Computed values

With hybrid DFT (HSE06), we obtain for C on O's site next to N on O's site in monoclinic HfO2 (P21/c) (charge +2, spin 1/2, on the O site with 3 Hf at a mean 2.08 Å and the O site with 3 Hf at a mean 2.08 Å, about C1 symmetry, nucleus: O with 4 Hf at 2.12 to 2.25 Å, 2.59 Å from the atom with the most spin) a ¹⁷O A-tensor eigenvalue of smallest magnitude of -10.1 MHz, a ¹⁷O HFC principal value A_ii (second largest in magnitude) of -10.1 MHz, an oxygen-17 hyperfine interaction tensor eigenvalue farthest from zero of -18.6 MHz and a core contribution to the ¹⁷O Fermi contact term of 1.88 MHz.

With hybrid DFT (HSE06), we obtain for a vacancy of Zr in HfZrO4 (Pc) (polar orthorhombic phase, Hf and Zr in alternate (001) planes, charge -3, spin 1/2, about C1 symmetry, nucleus: O with 2 Hf at 2.16 to 2.28 Å, 2 Zr at 2.17 to 2.28 Å and 1 O at 2.20 Å, 2.2 Å from the atom with the most spin) (remark: this charge is never the stable one) a ¹⁷O A-tensor eigenvalue of smallest magnitude of -24.1 MHz, a ¹⁷O HFC principal value A_ii (second largest in magnitude) of -24.2 MHz, an oxygen-17 hyperfine interaction tensor eigenvalue farthest from zero of -111 MHz and a core contribution to the ¹⁷O Fermi contact term of 24.3 MHz.

With hybrid DFT (HSE06), we obtain for interstitial F (F_i) in quartz (SiO2) (#154) (charge 0, spin 1/2, about C1 symmetry, nucleus: O with 2 Si at 1.61 to 1.62 Å, 2.21 Å from the atom with the most spin) a ¹⁷O A-tensor eigenvalue of smallest magnitude of -49.1 MHz, a ¹⁷O HFC principal value A_ii (second largest in magnitude) of -49.6 MHz, an oxygen-17 hyperfine interaction tensor eigenvalue farthest from zero of -121 MHz and a core contribution to the ¹⁷O Fermi contact term of 18.5 MHz.

Calculations on an O monovacancy complexed with interstitial H (V_O–H_i) in α-quartz GeO2 (charge 0, spin 1/2, about C1 symmetry, nucleus: O with 2 Ge at 1.73 to 1.79 Å, 1.79 Å from the atom with the most spin) with hybrid DFT (HSE06) (remark: this charge is never the stable one) yield a ¹⁷O A-tensor eigenvalue of smallest magnitude of -98.0 MHz, a ¹⁷O HFC principal value A_ii (second largest in magnitude) of -98.2 MHz, an oxygen-17 hyperfine interaction tensor eigenvalue farthest from zero of -136 MHz and a core contribution to the ¹⁷O Fermi contact term of 8.38 MHz.

With hybrid DFT (HSE06), we obtain for an Al substitutional on Ga complexed with a Zn monovacancy (Al_Ga–V_Zn) in Ga1 In1 O4 Zn1 (#10) (Ga and Zn ordered in rows, charge -1, spin 1/2, about C1 symmetry, nucleus: O with 3 In at 2.09 to 2.10 Å, 3.07 Å from the atom with the most spin) (remark: this charge is never the stable one) a ¹⁷O A-tensor eigenvalue of smallest magnitude of -2.56 MHz, a ¹⁷O HFC principal value A_ii (second largest in magnitude) of -2.77 MHz, an oxygen-17 hyperfine interaction tensor eigenvalue farthest from zero of -20.4 MHz and a core contribution to the ¹⁷O Fermi contact term of 4.83 MHz.

With hybrid DFT (HSE06), we obtain for a vacancy of O next to a vacancy of O in HfSiO4 (I41/amd) (charge -1, spin 1/2, about C1 symmetry, nucleus: O with 1 Si at 1.62 Å and 2 Hf at 2.23 to 2.27 Å, 2.27 Å from the atom with the most spin) (remark: this charge is never the stable one) a ¹⁷O A-tensor eigenvalue of smallest magnitude of -18.2 MHz, a ¹⁷O HFC principal value A_ii (second largest in magnitude) of -18.6 MHz, an oxygen-17 hyperfine interaction tensor eigenvalue farthest from zero of -23.2 MHz and a core contribution to the ¹⁷O Fermi contact term of 0.69 MHz.

With hybrid DFT (HSE06), we obtain for an O interstitial (O_i) in alpha-Al2O3 (charge +2, spin 1, about C1 symmetry, nucleus: O with 4 Al at 1.87 to 2.03 Å, 2.29 Å from the atom with the most spin) (remark: a lower, rearranged state exists; the ground state is unsure) a ¹⁷O A-tensor eigenvalue of smallest magnitude of 0.16 MHz, a ¹⁷O HFC principal value A_ii (second largest in magnitude) of 0.53 MHz, an oxygen-17 hyperfine interaction tensor eigenvalue farthest from zero of -20.2 MHz and a core contribution to the ¹⁷O Fermi contact term of 5.55 MHz.

Calculations on a vacancy of O in β-Ga2O3 (C2/m) (charge +1, spin 1/2, on the O site with 3 Ga at a mean 1.91 Å, about Cs symmetry, nucleus: O with 4 Ga at 1.92 to 2.09 Å, 4.23 Å from the atom with the most spin) with hybrid DFT (HSE06) (remark: this charge is never the stable one) yield a ¹⁷O A-tensor eigenvalue of smallest magnitude of -21.5 MHz, a ¹⁷O HFC principal value A_ii (second largest in magnitude) of -21.9 MHz, an oxygen-17 hyperfine interaction tensor eigenvalue farthest from zero of -29.0 MHz and a core contribution to the ¹⁷O Fermi contact term of 1.34 MHz.

Calculations on a Fe substitutional on Zr (Fe_Zr) in monoclinic ZrO2 (charge +2, spin 3, about C1 symmetry, nucleus: O with 1 Fe at 1.85 Å and 2 Zr at 2.11 Å, 1.85 Å from the atom with the most spin) with hybrid DFT (HSE06) yield a ¹⁷O A-tensor eigenvalue of smallest magnitude of -2.65 MHz, a ¹⁷O HFC principal value A_ii (second largest in magnitude) of 3.90 MHz, an oxygen-17 hyperfine interaction tensor eigenvalue farthest from zero of -8.00 MHz and a core contribution to the ¹⁷O Fermi contact term of -0.20 MHz.

With hybrid DFT (HSE06), we obtain for a Fe substitutional on Sn (Fe_Sn) in rutile SnO2 (#136) (charge 0, spin 2, about D2h symmetry, nucleus: O with 1 Fe at 1.91 Å and 2 Sn at 2.11 to 2.12 Å, 1.91 Å from the atom with the most spin, mean of 4 alike) a ¹⁷O A-tensor eigenvalue of smallest magnitude of 0.05 MHz, a ¹⁷O HFC principal value A_ii (second largest in magnitude) of -6.73 MHz, an oxygen-17 hyperfine interaction tensor eigenvalue farthest from zero of -11.7 MHz and a core contribution to the ¹⁷O Fermi contact term of -0.43 MHz.

Calculations on a Ga substitutional on Ti (Ga_Ti) in rutile TiO2 (#136) (charge +1, spin 1, about Cs symmetry, nucleus: O with 3 Ti at 1.93 to 2.00 Å, 2.75 Å from the atom with the most spin, mean of 4 alike) with hybrid DFT (HSE06) yield a ¹⁷O A-tensor eigenvalue of smallest magnitude of 0.18 MHz, a ¹⁷O HFC principal value A_ii (second largest in magnitude) of 0.23 MHz, an oxygen-17 hyperfine interaction tensor eigenvalue farthest from zero of -5.11 MHz and a core contribution to the ¹⁷O Fermi contact term of 1.37 MHz.

Calculations on a Cu substitutional on Zn complexed with a Zn monovacancy (Cu_Zn–V_Zn) in O1 Zn1 (charge -2, spin 1/2, about Cs symmetry, nucleus: O with 4 Zn at 1.96 to 1.99 Å, 4.87 Å from the atom with the most spin, mean of 2 alike) with hybrid DFT (HSE06) yield a ¹⁷O A-tensor eigenvalue of smallest magnitude of -0.77 MHz, a ¹⁷O HFC principal value A_ii (second largest in magnitude) of -0.79 MHz, an oxygen-17 hyperfine interaction tensor eigenvalue farthest from zero of -1.91 MHz and a core contribution to the ¹⁷O Fermi contact term of 0.20 MHz.